{"compound": "bare (110) face of RuAl", "system": "C atom (in C4H11NSi; bonded to 3 H and C; C-C 1.51 Å) of reacted SiH3(NEt2) (split into C4H11NSi (on Al and Ru) and 2 × H (on Ru)), at a coverage of 1.00/nm²", "method": "r2SCAN ΔSCF on r2SCAN+rVV10 geometries", "remark": "its lab check passed, but had no case like this; other products may be lower", "core-level C 1s binding energy (from the Fermi level, calibrated to one measured line) [eV]": 284.56}
{"compound": "polar tetragonal (P4mm) PbTiO3(001) slab between the (001) faces of two short-circuited platinum electrodes", "system": "17 cation layers, PbO-terminated, -2% biaxial strain, fcc Pt strained to match the film, abrupt interfaces, single domain", "method": "r2SCAN+rVV10", "remark": "not checked against measurements", "out-of-plane electric field in the film (negative if it opposes the polarization) [MV/cm]": -1.9}
{"compound": "vacancy on an outer site of N in free-standing monolayer MoSi2N4", "method": "HSE06", "remark": "not checked against measurements", "formation energy when neutral (from N2 gas) [eV]": 5.50}
{"compound": "monoclinic HfO2", "space_group": "P21/c", "system": "La on Hf's site next to interstitial H, charge -1, spin 1/2, about C1 symmetry, nucleus: O with 4 Hf at 2.12 to 2.22 Å, 2.15 Å from the atom with the most spin", "method": "r2SCAN on HSE06 geometries", "remark": "this charge is never the stable one", "quadrupole coupling eQVzz/h of ¹⁷O [MHz]": -0.96, "net spin on the atom (in its Voronoi cell) [electrons]": 0.046}
{"compound": "gas-phase ion-pair formation e⁻ + BCl(NMe2) → B(NMe2)⁺ + Cl⁻ + e⁻", "method": "PBE0-D3(BJ)//ωB97X-D3(BJ)", "remark": "not checked against measurements", "thermochemical threshold energy at 0 K [eV]": 8.67}
{"compound": "gaseous PHCl⁻", "system": "singlet, anion of: chlorohydridophosphorus", "method": "ωB97X-D3(BJ)", "Hirshfeld charge on the P atom [e]": -0.56, "Hirshfeld charge on the H atom [e]": -0.09, "Hirshfeld charge on the Cl atom [e]": -0.35}
{"compound": "gas-phase dissociation SiH2(NCMe) → SiH2 + MeCN", "system": "NCMe: acetonitrile", "method": "PBE0-D3(BJ)//ωB97X-D3(BJ)", "remark": "not checked against measurements", "bond dissociation energy at 0 K [eV]": 1.08}
{"compound": "second transition state in the aqueous cleavage of the Si-O bond of Si(CH3)(OH)2-OSiH3 (a cluster model of a low-k organosilicate) by HF", "system": "3 further explicit waters, etchant at 1 mol/L, associative path; at this point: H transfer", "method": "ωB97M-V/SMD//B3LYP-D4", "Si-O Wiberg bond order (bond to the leaving group)": 0.39, "intrinsic atomic orbital charge on the central Si [e]": 1.82, "intrinsic atomic orbital charge on the leaving O [e]": -0.90}